Computed values

Pnma Rh2Si(010) with one adsorbed O atom per cell, lateral cell area of 80 Å² by LAK + Boltzmann transport (remark: the same calculation in r2SCAN missed its lab check on pure metals; a wider cell would probably scatter more) -> diffuseness 1 - p of electron scattering (share of drift momentum lost, 0 if specular) 0.705, added resistivity times thickness per surface of a thick film (averaged over current directions) 16.90 μΩ cm nm, added resistivity times thickness per surface of a thick film (current along [100]) 22.94 μΩ cm nm, added resistivity times thickness per surface of a thick film (current along [001]) 10.85 μΩ cm nm, diffuse-scattering cross-section per defect 19.7 Å², rise in resistivity times thickness over the clean surface's, scaled to one defect per nm² 4.73 μΩ cm nm
m-ZrO2 (P21/c) with 12.5 cat.% Ce clustered on adjacent cation sites, σ = 0, Zr28Ce4O64 supercell by HSE06 on r2SCAN+rVV10 geometries (remark: not checked against measurements) -> energy relative to the polar Pca21 phase -36.9 meV per formula unit
HfO2(-111) (monoclinic, hydroxylated, terminal OH 2.3/nm², bridging OH 2.3/nm²), band of the skeletal bend at Hf bonded to seven O (mixed with the Mo-C stretch of C bonded to Mo and O; one mode per cell) at the reacting site after the step Mo(CO)6 → Mo(CO)5* + CO, slab model with a cell area of 1.3 nm² by r2SCAN+rVV10 (remark: not checked against measurements; the product may have lower forms) -> infrared intensity (per cell, field normal to the surface) 6.9 km/mol
bixbyite Sc2O3, Li diffusing interstitially, path: the lowest for long-range travel, charge +1 by DFT (r2SCAN) (remark: a rival form or path lies close; not checked against measurements) -> migration volume (positive if pressure raises the barrier) 0.1 Å³, slope of the migration barrier with tensile biaxial strain in the (001) plane (minimum over orientations) -8 meV/%, slope of the migration barrier with tensile biaxial strain in the (001) plane (maximum over orientations) 5 meV/%, slope of the migration barrier with tensile strain under uniaxial stress along [110] (minimum over orientations) -36 meV/%, slope of the migration barrier with tensile strain under uniaxial stress along [110] (maximum over orientations) 40 meV/%
outward diffusion of O at the ferromagnetic Co(0001) surface, 2.1 O atoms/nm², from the lowest-energy site at a depth of 2.15–4.3 Å to the lowest-energy site within 2.15 Å below the surface by BEEF-vdW on rescaled rev-vdW-DF2 geometries -> overall barrier (without zero-point energy) 1.62 eV
the reaction Ni(iPr-dad)2* → Ni(CH3CH(CH3)NCHCHNC(CH3)CH3)(iPr-dad)* + H* on Ni/Si-terminated NiSi(111), iPr-dad: 1,4-diisopropyl-1,4-diazabutadiene by harmonic transition-state theory on RPBE//rev-vdW-DF2 -> log10 of the backward rate constant in s⁻¹ (300 °C, per site at unit coverages) -8.7, log10 of the reaction probability per collision from the gas (300 °C) -15.7
substitutional silicon (Si_In) with additional hydrogen near the a-HfO2/a-In3GaZn2O8 heterointerface, at a depth of 3.3 Å in amorphous In3GaZn2O8 from interface 1 by hybrid DFT (HSE06) (remark: one site in one model; not checked against measurements) -> passivation reaction energy (negative if exothermic) exchanging atoms with H2 molecules (Fermi level at mid-gap of amorphous In3GaZn2O8) -1.64 eV
AlN(10-10) with all Al on-top sites singly occupied by NH2 and all N on-top sites by H, band of the antisymmetric N-H stretch of weakly hydrogen-bonded NH2 bonded to Al (6 modes per cell) at the reacting site before the step N-H* + MoO2Cl2 → N-MoO2Cl* + HCl, slab model with a cell area of 0.9 nm² by r2SCAN+rVV10 (remark: not checked against measurements) -> infrared intensity (per cell, field normal to the surface) 2.0 km/mol